DFT-LDA run on 3C-silicon carbide finished: relative energy vs. the R3m polymorph = 0.51 meV/atom